DFT results

[harmonic transition-state theory on rev-vdW-DF2] the reaction Ru(cymene)(chd)* → Ru(cyclo[C(CH(CH3)2)CHCHC(CH2)CHCH])(chd)* + H* on Ru(0001) precovered with 5.0 H per nm², 1.59 nm² cell, chd: 1,3-cyclohexadiene, cymene: p-cymene (remark: this method missed its lab check on clean surfaces' barriers; the search may have missed a lower arrangement of the layer; any barrier to entering the layer is left out; may be too fast, as any rise to the separated fragments isn't counted): common logarithm of the reaction probability per surface collision from the gas phase at 300 °C, layer blocking not included = 0.0
[DFT-r2SCAN] copper (Cu) (Fm-3m), W_Cu + H_i defect complex, periodic simulation cell of 108 sites: W–H distance in the lowest-energy configuration found = 1.88 Å
[DFT-r2SCAN] interstitial N at the coincidence interface of Al3Sc(111) with O-terminated α-quartz SiO2(0001), most stable interstitial site, one solute atom per 0.87 nm², matched at 3:4 surface cells, rotated by 30°, SiO2 strained by 1.7% and 1.7% (remark: not checked against measurements; an idealized interface, with no sites tried inside the SiO2; the partner has distorted; a lower structure may exist): segregation energy relative to an interstitial site in bulk Al3Sc (negative = favourable) = -1.86 eV
[RPBE//rev-vdW-DF2] SiF2I2 surface species on an MoSi2(112) slab (tetragonal, Si-terminated) (remark: the same calculation in rev-vdW-DF2 missed its lab check): E_ads (negative if bound) = 0.26 eV, formation energy with HF(g), SiH4(g), HI(g) and H2(g) as reference species = -3.11 eV